Computed values

| crystal | symmetry | case | theory | remark | result |
|---|---|---|---|---|---|
| As2Se3 | C2/m | interstitial Pd | r2SCAN+rVV10 with HSE06 band edges | a lower state may be missing; such peaks were too low in GaN; this method missed its lab check on levels | PL peak position for radiative electron capture by the +2 charge state 0.66 eV |
| cubic scandium sesquioxide | #206 | scandium-site rhodium, 8a site, CN = 6 (O), d_avg = 2.12 Å | r2SCAN with HSE06 band edges | such peaks were too low in GaN | PL peak position for radiative electron capture by the +1 charge state 3.15 eV |
| MgZn7Se8 (magnesium zinc selenide) | #216 | iron interstitial defect, chemically ordered alloy | r2SCAN with HSE06 band edges | a lower state may be missing; such peaks were too low in GaN | PL peak position for radiative electron capture by the +2 charge state 1.00 eV |
| ZrSiO4 | I41/amd | Cd on Zr's site | r2SCAN with HSE06 band edges + a polaron self-interaction correction | a charge may not be stable; such peaks were too low in GaN | PL peak position for radiative electron capture by the -1 charge state 3.96 eV |